Within r²SCAN+rVV10, a substrate-free ZrO₂ film 6 cation layers thick, cut parallel to the (100) plane of the monoclinic P21/c crystal (with 1 × (O added as a peroxide) on each face per 28 Å² cell) (remark: not checked against measurements; rough) is found to have a triplet–singlet energy difference (positive when the singlet is lower) of 4.0 eV.
a freestanding (001)-oriented antipolar Pbca HfO₂ thin film with a thickness of 6 cation layers (indexed on a 10.0 × 5.2 × 5.0 Å cell, with 2 × (O replaced by 2 F) on each face per 52 Å² cell) was studied in r²SCAN+rVV10 (remark: not checked against measurements; rough), where its triplet–singlet energy difference (positive when the singlet is lower) equals 5.0 eV.
a freestanding ZnO thin film with (0001) orientation and 7 cation layers derived from the wurtzite structure (P63mc) (bare) was studied in r²SCAN+rVV10 (remark: not checked against measurements; unsure, as the film's gap is nearly or fully closed in r2SCAN+rVV10; rough), where its triplet–singlet energy difference (positive when the singlet is lower) equals 2.6 eV.